Calculated properties

| Compound | Case | Functional | Remark | Activation energy offset from copper self-diffusion by vacancy hopping (migration energy difference minus vacancy binding energy) [eV] |
|---|---|---|---|---|
| Ge at an Cu site in a-Cu50Ta50 | mean of the per-site values | RPBE on r²SCAN geometries | the same calculation in r2SCAN missed its lab check; a learned potential made the glass; only 1 site gave a value; sites were chosen for an easy hop of the host's atom | 0.26 |